{"formula": "C15 TiFe₂", "xc": "r2SCAN", "magnetisation [T]": 0.99, "spin polarisation at Fermi level [%]": 6}
{"formula": "MgFeCrO₄", "sg": "#74", "xc": "r2SCAN+U", "magnetisation [T]": 0.31}
{"formula": "MnTi3S6", "sg": "R-3", "xc": "r2SCAN", "magnetisation [T]": 0.20, "spin polarisation at Fermi level [%]": -67}
{"formula": "Mg₂MnTaN₄", "sg": "#10", "xc": "r2SCAN", "magnetisation [T]": 0.55, "spin polarisation at Fermi level [%]": 45}